DFT results

Within HSE06, GaIn4As4N (Imm2) (remark: doubtful: the cell and its end members may not have kept one structure) is found to have an energy of mixing from GaIn4N5 and GaIn4As5 in the Imm2 structure of 153.3 meV/atom.